r²SCAN predicts that a (011̄8) slab of HfTaC₂ (R3̄m) has an adsorption energy of CO by r2SCAN of -0.953 eV.